Ru (space group P63/mmc), solute Si on the (0001) surface, unreconstructed, with the B step (close-packed, with a triangular microfacet), on the vicinal (01-19) surface with terraces 10.5 Å wide on average, between A and B steps in turn, one Si per 8.1 Å of step, with Si as an adatom on the terrace, in an fcc hollow; PBEsol; Δz above the unrelaxed top layer of the terrace: 1.76 Å; closest Si-Ru contact: 2.37 Å
Cu (space group Fm-3m), solute Mn on the (111) surface, unreconstructed, with the A step (close-packed, with a square microfacet), on the vicinal (557) surface with terraces 12.4 Å wide, one Mn per 7.6 Å of step, with Mn as an adatom on the terrace, in an hcp hollow; PBEsol; Δz above the unrelaxed top layer of the terrace: 1.86 Å; closest Mn-Cu contact: 2.42 Å
Ni (space group Fm-3m), solute Au on the (111) surface, unreconstructed, with the B step (close-packed, with a triangular microfacet), on the vicinal (332) surface with terraces 11.3 Å wide, one Au per 7.3 Å of step, with Au in place of a top-layer Ni atom in the terrace's middle; PBEsol; Δz above the unrelaxed top layer of the terrace: 0.32 Å; closest Au-Ni contact: 2.52 Å
metallic rhodium (space group Fm-3m, cubic), adsorbed O* on the (111) facet, unreconstructed vicinal (557) surface, close-packed A-type steps (square microfacet), terrace width 13.1 Å, one O per 8.0 Å of step edge, adsorbed mid-terrace and bonded to 1 terrace Rh; PBEsol; Δz above the unrelaxed top layer of the terrace: 1.81 Å; closest O-Rh contact: 1.74 Å